| formula | space group | functional | V/N [Å3/atom] |
|---|---|---|---|
| SnZnSe₂ (tin zinc selenide) | P6̄m2, No. 187 | rev-vdW-DF2 | 30.6 |